Computed values

Formula, Space group, Method, Remark, Calculated band gap [eV]
HfSe₂S, #11, r2SCAN+rVV10, -, 0.69
BeSiO₃, #57, DD-r2SCANH, -, 10.05
TbAl3(BO3)4, R32, PBE, 4f levels left out, 5.53
LiOH·3H₂O, #9, r2SCAN+D4, -, 5.24